When gaseous AlO(OH) (name: hydroxooxoaluminium) is calculated with ωB97M-V//ωB97X-D3(BJ) (remark: not checked against measurements), the vertical ionization energy is 9.89 eV, the adiabatic ionization energy is 9.60 eV, the vertical electron affinity is 0.71 eV, the adiabatic electron affinity is 1.15 eV and the anion vertical detachment energy is 2.02 eV.